{"compound": "intermetallic Mg2Au4CuSn", "space_group": "R-3m", "system": "point defect Mg_{Sn}⁰, 32-atom supercell, elemental reference states", "method": "r2SCAN", "defect formation energy [eV]": -1.2}
{"compound": "In4Al3P6As", "space_group": "R3m", "system": "point defect Sn_{In} (site 1 of 4), 1 in every 12 substituted", "method": "SevenNet-l3i5 (machine-learned potential)", "substitution energy E_sub [eV]": 0.5}